Calculated properties

formula & symmetry & case & theory & remark & result \\
\hline
silicon-I & - & B–N defect pair (B_Si–N_Si), charge 0, C3v symmetry, atom: the defect's B, with 3 Si as neighbours & r2SCAN & - & single-atom (Einstein) wavenumber (stiffest axis, with all other atoms held) 631 cm-1; single-atom (Einstein) wavenumber (middle axis, with all other atoms held) 629 cm-1; single-atom (Einstein) wavenumber (softest axis, with all other atoms held) 368 cm-1 \\
wurtzite beryllia & - & H at an interstitial site, charge +1, C3v symmetry, atom: the defect's H, with 1 O as neighbours & r2SCAN & - & single-atom (Einstein) wavenumber (stiffest axis, with all other atoms held) 3775 cm-1; single-atom (Einstein) wavenumber (middle axis, with all other atoms held) 585 cm-1; single-atom (Einstein) wavenumber (softest axis, with all other atoms held) 582 cm-1 \\
m-hafnium dioxide & - & H at an interstitial site, charge +1, C1 symmetry, atom: the defect's H, with 1 O and 1 Hf as neighbours & r2SCAN & - & single-atom (Einstein) wavenumber (stiffest axis, with all other atoms held) 3387 cm-1; single-atom (Einstein) wavenumber (middle axis, with all other atoms held) 923 cm-1; single-atom (Einstein) wavenumber (softest axis, with all other atoms held) 751 cm-1 \\
alpha-quartz silicon dioxide & - & Al–vacancy defect pair (Al_Si–v_O), charge +1, C1 symmetry, atom: the defect's Al, with 3 O as neighbours & PBEsol at r2SCAN's lattice & - & single-atom (Einstein) wavenumber (stiffest axis, with all other atoms held) 667 cm-1 \\
β-Si3N4 & P63/m & Hf on Si's site next to Si on N's site, charge +3, Cs symmetry, atom: the defect's Si, with 4 N and 1 Si as neighbours & r2SCAN & further local modes may be missing & single-atom (Einstein) wavenumber (stiffest axis, with all other atoms held) 711 cm-1; single-atom (Einstein) wavenumber (middle axis, with all other atoms held) 552 cm-1; single-atom (Einstein) wavenumber (softest axis, with all other atoms held) 471 cm-1 \\
4H-silicon carbide & - & F–P defect pair (F_C–P_C), 4H polytype, charge 0, C1 symmetry, atom: the defect's F, with 1 Si as neighbours & RPBE at r2SCAN's lattice & the structure may be metastable in r2SCAN & single-atom (Einstein) wavenumber (stiffest axis, with all other atoms held) 661 cm-1 \\
bixbyite In2O3 & Ia-3 & F on O's site, charge +1, C1 symmetry, atom: the defect's F, with 4 In and 2 O as neighbours & RPBE at r2SCAN's lattice & - & single-atom (Einstein) wavenumber (stiffest axis, with all other atoms held) 372 cm-1 \\
hafnium orthosilicate & I41/amd, tetragonal & N on the O site, charge 0, Cs symmetry, atom: the defect's N, with 1 Si and 2 Hf as neighbours & PBEsol at r2SCAN's lattice & - & single-atom (Einstein) wavenumber (stiffest axis, with all other atoms held) 887 cm-1 \\
InGaZnO4 & P2/m & P on O's site, Ga and Zn ordered in rows, charge +1, C1 but nearly Cs symmetry, atom: the defect's P, with 1 O, 1 Zn and 2 Ga as neighbours & r2SCAN & the structure may be metastable in r2SCAN & single-atom (Einstein) wavenumber (stiffest axis, with all other atoms held) 481 cm-1; single-atom (Einstein) wavenumber (middle axis, with all other atoms held) 441 cm-1; single-atom (Einstein) wavenumber (softest axis, with all other atoms held) 380 cm-1 \\
alpha-aluminium oxide & R-3c, rhombohedral & C–C defect pair (C_O–C_O), charge -1, C1 symmetry, atom: the other of the defect's two C, with 1 C and 4 Al as neighbours & r2SCAN & - & single-atom (Einstein) wavenumber (stiffest axis, with all other atoms held) 908 cm-1; single-atom (Einstein) wavenumber (middle axis, with all other atoms held) 752 cm-1; single-atom (Einstein) wavenumber (softest axis, with all other atoms held) 597 cm-1 \\
Si2N2O & Cmc21 & F on O's site next to F on O's site, charge 0, C1 symmetry, atom: the defect's F with the shorter distance to its nearest Si, with 1 Si as neighbours & PBEsol at r2SCAN's lattice & - & single-atom (Einstein) wavenumber (stiffest axis, with all other atoms held) 459 cm-1 \\
wurtzite GaN & P63mc & Be on Ga's site next to interstitial H, charge 0, C3v symmetry, atom: the defect's Be, with 3 N and 1 H as neighbours & r2SCAN & - & single-atom (Einstein) wavenumber (stiffest axis, with all other atoms held) 660 cm-1; single-atom (Einstein) wavenumber (middle axis, with all other atoms held) 653 cm-1; single-atom (Einstein) wavenumber (softest axis, with all other atoms held) 523 cm-1 \\
zinc-blende GaAs & F-43m & Si on Ga's site next to interstitial H, charge 0, C3v symmetry, atom: the defect's H, with 1 Si as neighbours & r2SCAN & - & single-atom (Einstein) wavenumber (stiffest axis, with all other atoms held) 1882 cm-1; single-atom (Einstein) wavenumber (middle axis, with all other atoms held) 888 cm-1; single-atom (Einstein) wavenumber (softest axis, with all other atoms held) 887 cm-1 \\